Computed values

We ran DFT (r2SCAN) on Pt substituting for Ni (next to 4 Ni and 8 Zn) in FeNi4Zn3 in P4/mmm (6.25% Pt) and found that its density of states within about 0.4 eV of the Fermi level is 0.480 states/eV per atom, its spin polarisation near the Fermi level is -32.78 %, its net spin moment of the cell is 15.04 μB and its largest spin moment on one atom is 3.032 μB.
We ran mBEEF on neutral interstitial Pd (Pd_i) in SrPd3Au2 in P6/mmm (36-atom cell) and found that its density of states within about 0.4 eV of the Fermi level is 0.591 states/eV per atom.
When Ba10Sr5O13Br2 in C2/m (close pair) is calculated with r2SCAN+SOC (remark: doubtful: it includes the strain energy of another functional's geometry), the interaction energy of the pair (negative for attraction) is -0.498 eV.
When substitutional Re on the Ta site (ReTa) in alpha-tantalum hemicarbide (1 in 18) is calculated with MS0, the density of states within about 0.4 eV of the Fermi level is 0.299 states/eV per atom.
We ran DFT-PBEsol on the (100) surface of FeCo3 in I4/mmm (7.0 Å film) and found that its net magnetic moment is 1.9 μB per atom.
When the (11-20) surface of U2SbN2 in P-3m1 (3.8 Å film) is calculated with DFT (r2SCAN), the work function is 3.7 eV.
We ran BEEF-vdW on B substituting for N (next to 2 Hf and 4 Y) in Y4HfN5 in I4/m (1 in 15) and found that its density of states within about 0.4 eV of the Fermi level is 0.128 states/eV per atom.
When the (100) surface of LaPdGeN in P4/nmm (3.9 Å film) is calculated with HISS (remark: doubtful: it includes the strain energy of another functional's geometry), the surface energy is 0.9 J/m².
When Mo2Co3Si4 in Imm2 is calculated with DFT (r2SCAN), the density of states within about 0.4 eV of the Fermi level is 0.669 states/eV per atom.
We ran DFT-PBEsol on Ba2GeO2Te2 in P21/m (remark: without LO-TO splitting) and found that its highest zone-center phonon frequency is 632 cm⁻¹.
When Ge substituting for P (site 5 of 8) in In7GaP8 in Cm (1 in 16) is calculated with r2SCAN+D3(BJ)-ATM (remark: doubtful: it includes the strain energy of another functional's geometry), the substitution energy is 1.6 eV.
We ran SevenNet-0 (machine-learned potential) on B substituting for Ge in Sr3GeO5 in I4/mcm (1 in 4) and found that its substitution energy is -0.7 eV.
We ran r2SCAN+rVV10 on 2H-tantalum disulfide and found that its density of states within about 0.4 eV of the Fermi level is 0.610 states/eV per atom.
We ran mBEEF on TiNb2B2 in P4/mbm and found that its density of states within about 0.2 eV of the Fermi level is 0.672 states/eV per atom.
We ran MACE-MPA-0 (machine-learned potential) on neutral antisite Ga on the Al sublattice (GaAl) (next to 3 P and 1 Sb) in Ga4Al2P3Sb3 in P3m1 (36-atom cell, from the pure elements) and found that its formation energy is 0.3 eV.
When the (11-20) surface of Ba6IrPt in R-3 (11.4 Å film) is calculated with vdW-DF-cx, the density of states within about 0.2 eV of the Fermi level is 0.984 states/eV per atom.
When Ca2AlSi in Amm2 is calculated with DFT-PBEsol, the bulk modulus is 47 GPa.
When a neutral missing Se atom (VSe) in ZrSSe in P63mc (24-atom cell, from the pure elements) is calculated with rVV10, the formation energy is 3.3 eV.
When the (110) surface of TiNi2Ga in P4/mmm (8.5 Å film) is calculated with DFT (r2SCAN), the work function is 4.3 eV.
When a slab model of the (100) surface of HfNbPd (about 8 Å thick (on the ordered crystal's own axes)) is calculated with vdW-DF3-opt1, the density of states within about 0.2 eV of the Fermi level is 0.854 states/eV per atom.
We ran hybrid DFT (HSE06) on the (11-20) surface of RbLiHgF6 in P312 (8.1 Å film) (remark: doubtful: it includes the strain energy of another functional's geometry) and found that its surface energy is -0.1 J/m².
We ran r2SCAN+rVV10 on substitutional Co on the Pd site (CoPd) in PdSn5 in Fmmm (1 in 4) and found that its density of states within about 0.4 eV of the Fermi level is 0.466 states/eV per atom.
When substitutional Bi on the Si site (BiSi) in Mg2SiTe4 in I-42m (1 in 8) is calculated with DFT (r2SCAN), the substitution energy is 0.9 eV.
When the (0001) surface of Ta2MoCo9 in P-3m1 (12.4 Å film) is calculated with DFT (r2SCAN), the mean distance to the nearest neighbour is 2.468 Å, the distance between the film's outermost nuclei is 10.26 Å and the shortest distance between two atoms is 2.404 Å.